Computed values

compound, case, method, remark, result
splitting of surface-bound Al(C2H5)(acac) into Al(C2H5) and acac adsorbates on the RhAl(110) surface terminated by aluminum and rhodium, acac: acetylacetonate, harmonic transition-state theory on RPBE//rev-vdW-DF2, the surface itself rearranges; DFT didn't follow the whole path, "lg(k_fwd/s⁻¹) at 200 °C 1.8; lg(k_fwd/s⁻¹) at 300 °C 3.8; lg(k_fwd/s⁻¹) at 400 °C 5.3; log10 of the reverse rate coefficient in s⁻¹ per surface site at 300 °C, for unit coverages of the reacting species 7.3"
*SiH2OH → *SiH2 + *OH on the Si-terminated (112) facet of tetragonal-phase MoSi2, -, harmonic transition-state theory on optB88-vdW//rev-vdW-DF2, the same calculation in rev-vdW-DF2 missed its lab check on barriers, "lg(k_fwd/s⁻¹) at 200 °C 12.0; lg(k_fwd/s⁻¹) at 300 °C 12.2; lg(k_fwd/s⁻¹) at 400 °C 12.3; log10 of the reverse rate coefficient in s⁻¹ per surface site at 300 °C, for unit coverages of the reacting species 8.1"
elementary step HCN* → CN* + H* on the Si-terminated (011) surface of PtSi (axes b < a < c), -, harmonic transition-state theory on optB88-vdW//rev-vdW-DF2, the same calculation in rev-vdW-DF2 missed its lab check on barriers; the saddle is mainly another motion than the bond's breaking, "lg(k_fwd/s⁻¹) at 200 °C 6.1; lg(k_fwd/s⁻¹) at 300 °C 7.6; lg(k_fwd/s⁻¹) at 400 °C 8.6; log10 of the reverse rate coefficient in s⁻¹ per surface site at 300 °C, for unit coverages of the reacting species 1.7; log10 of the reaction probability per gas-surface collision at 300 °C -0.2"
the reaction CH2CH(CH2)O* → CH2CHCH2* + O* on Mo(321), -, harmonic transition-state theory on optB88-vdW//rev-vdW-DF2, the same calculation in rev-vdW-DF2 missed its lab check on barriers, "lg(k_fwd/s⁻¹) at 200 °C 11.6; lg(k_fwd/s⁻¹) at 300 °C 11.9; lg(k_fwd/s⁻¹) at 400 °C 12.1; log10 of the reverse rate coefficient in s⁻¹ per surface site at 300 °C, for unit coverages of the reacting species -3.7"
the reaction dmap* → CH3N(CH3)CH2C(CH3)O* + H* on Ni/Si-terminated NiSi(010) (axes b < a < c), dmap: 1-dimethylamino-2-propoxide, harmonic transition-state theory on rev-vdW-DF2, "this method missed its lab check on barriers; the barrier may be too low, as DFT didn't follow the whole path", "lg(k_fwd/s⁻¹) at 200 °C 3.2; lg(k_fwd/s⁻¹) at 300 °C 4.9; lg(k_fwd/s⁻¹) at 400 °C 6.1; log10 of the reverse rate coefficient in s⁻¹ per surface site at 300 °C, for unit coverages of the reacting species 1.9"
the reaction Ti(CH3)Cl3* → TiCl3* + CH3* on Al-terminated γ-TiAl(110), -, harmonic transition-state theory on RPBE//rev-vdW-DF2, -, lg(k_fwd/s⁻¹) at 200 °C 7.1; lg(k_fwd/s⁻¹) at 300 °C 8.3; lg(k_fwd/s⁻¹) at 400 °C 9.2; log10 of the reaction probability per gas-surface collision at 300 °C -1.1
the reaction N2* → 2 N* on Rh(111), -, harmonic transition-state theory on RPBE//rev-vdW-DF2, -, "lg(k_fwd/s⁻¹) at 200 °C -14.7; lg(k_fwd/s⁻¹) at 300 °C -10.0; lg(k_fwd/s⁻¹) at 400 °C -6.7; log10 of the reverse rate coefficient in s⁻¹ per surface site at 300 °C, for unit coverages of the reacting species -7.5; log10 of the reaction probability per gas-surface collision at 300 °C -23.9"
elementary step NH2* + O* → NH* + OH* on W(110), -, harmonic transition-state theory on optB88-vdW//rev-vdW-DF2, the same calculation in rev-vdW-DF2 missed its lab check on barriers, "log10 of the site-normalized forward rate constant in s⁻¹ at unit coverages, 200 °C 1.9; log10 of the site-normalized forward rate constant in s⁻¹ at unit coverages, 300 °C 3.8; log10 of the site-normalized forward rate constant in s⁻¹ at unit coverages, 400 °C 5.2; log10 of the reverse rate coefficient in s⁻¹ per surface site at 300 °C, for unit coverages of the reacting species 6.3"
elementary step SiH2CH3* → SiHCH3* + H* on the Si-terminated (011) surface of IrSi (axes b < a < c), -, harmonic transition-state theory on r2SCAN+rVV10//rev-vdW-DF2, the same calculation in rev-vdW-DF2 missed its lab check on barriers; no saddle was found on the path, "lg(k_fwd/s⁻¹) at 200 °C 10.1; lg(k_fwd/s⁻¹) at 300 °C 10.7; lg(k_fwd/s⁻¹) at 400 °C 11.2; log10 of the reverse rate coefficient in s⁻¹ per surface site at 300 °C, for unit coverages of the reacting species 7.4"
RuCl2(CO)2* → RuCl2(CO)* + CO* on Al-terminated RuAl(100), -, harmonic transition-state theory on r2SCAN+rVV10//rev-vdW-DF2, the same calculation in rev-vdW-DF2 missed its lab check on barriers, "lg(k_fwd/s⁻¹) at 200 °C -2.3; lg(k_fwd/s⁻¹) at 300 °C 0.6; lg(k_fwd/s⁻¹) at 400 °C 2.7; log10 of the reverse rate coefficient in s⁻¹ per surface site at 300 °C, for unit coverages of the reacting species 7.9"
the reaction Co(CH3C(O)CHC(CH2)O)* → Co* + CH3C(O)CHC(CH2)O* on Co/Si-terminated CoSi(100), -, harmonic transition-state theory on r2SCAN+rVV10//rev-vdW-DF2, "the same calculation in rev-vdW-DF2 missed its lab check on barriers; the energy of spin polarization is rev-vdW-DF2's; may be too high, as its change with spin is borrowed; DFT didn't follow the whole path; the slab's lower magnetic state isn't used", "lg(k_fwd/s⁻¹) at 200 °C -1.8; lg(k_fwd/s⁻¹) at 300 °C 0.9; lg(k_fwd/s⁻¹) at 400 °C 2.7; log10 of the reverse rate coefficient in s⁻¹ per surface site at 300 °C, for unit coverages of the reacting species 6.6"
CH2C(O)CH2O* dissociation to CH2C(CH2)O* + O* at the (111) surface of copper, -, harmonic transition-state theory on r2SCAN+rVV10//rev-vdW-DF2, the same calculation in rev-vdW-DF2 missed its lab check on barriers, "lg(k_fwd/s⁻¹) at 200 °C 1.8; lg(k_fwd/s⁻¹) at 300 °C 3.8; lg(k_fwd/s⁻¹) at 400 °C 5.2; log10 of the reverse rate coefficient in s⁻¹ per surface site at 300 °C, for unit coverages of the reacting species 4.5"
dissociation of adsorbed NO into adsorbed N and O on Si-terminated Mo3Si(110), -, harmonic transition-state theory on optB88-vdW//rev-vdW-DF2, the same calculation in rev-vdW-DF2 missed its lab check on barriers; the saddle has no imaginary mode on a rigid slab, "lg(k_fwd/s⁻¹) at 200 °C 9.6; lg(k_fwd/s⁻¹) at 300 °C 10.0; lg(k_fwd/s⁻¹) at 400 °C 10.3; log10 of the reverse rate coefficient in s⁻¹ per surface site at 300 °C, for unit coverages of the reacting species -8.2"
bond cleavage in MoO2Cl* yielding MoOCl* and O* on the Mo/N-terminated (001) facet of β-phase Mo2N, -, harmonic transition-state theory on rev-vdW-DF2, this method missed its lab check on barriers, "lg(k_fwd/s⁻¹) at 200 °C 2.8; lg(k_fwd/s⁻¹) at 300 °C 4.6; lg(k_fwd/s⁻¹) at 400 °C 5.8; log10 of the reverse rate coefficient in s⁻¹ per surface site at 300 °C, for unit coverages of the reacting species 6.3"
SiHOCH3* → CH3O* + SiH* on Si-terminated NbSi2(10-12), -, harmonic transition-state theory on optB88-vdW//rev-vdW-DF2, the same calculation in rev-vdW-DF2 missed its lab check on barriers; the surface itself rearranges, lg(k_fwd/s⁻¹) at 200 °C 9.5; lg(k_fwd/s⁻¹) at 300 °C 10.1; lg(k_fwd/s⁻¹) at 400 °C 10.4
reaction Ni(Cp)* → Ni* + (Cp)* on Ni(111), -, harmonic transition-state theory on optB88-vdW//rev-vdW-DF2, the same calculation in rev-vdW-DF2 missed its lab check on barriers, "lg(k_fwd/s⁻¹) at 200 °C 7.1; lg(k_fwd/s⁻¹) at 300 °C 7.9; lg(k_fwd/s⁻¹) at 400 °C 8.5; log10 of the reverse rate coefficient in s⁻¹ per surface site at 300 °C, for unit coverages of the reacting species 9.9"